Simulation summary

| Crystal | Space group | System | Functional | Surface formation energy [J/m^2] |
|---|---|---|---|---|
| CaAl2Se4 | I422 | (100) surface, 7.4 Å slab | DFT-HSE06 | 0.11 |